{"compound": "CdGa₄Sb₄Se", "space_group": "Imm2", "method": "HSE06 hybrid DFT", "calculated band gap Eg [eV]": 0.7}